formula  symmetry  case  functional  calculated VBM–CBM gap [eV]
AgCdSbS4  #82  -  HSE06 hybrid DFT  2.36
Cu6PbWS8  #216  in the unit cell of Cu6PbWSe8  HSE06 hybrid DFT  0.70